First-principles data

Calculations on Np₂Rb₃S₆Tl in C2/m, #12 with r2SCAN+rVV10 shifted to the HSE06 gap yield a theoretical onset above band gap of 0.20 eV, an onset of direct absorption at 10 per μm of 3.00 eV, a direct absorption at 589 nm of 3.9 per μm and an efficiency of an ideal solar cell 0.5 μm thick by direct absorption of 25.8 %. With r2SCAN, we obtain for Ag₃AlIn₄Sr₂ in P-4m2, #115 a reflectance (450 nm) of 49 %, a reflectance (550 nm) of 57 %, a reflectance (633 nm) of 61 % and a reflectance (650 nm) of 61 %.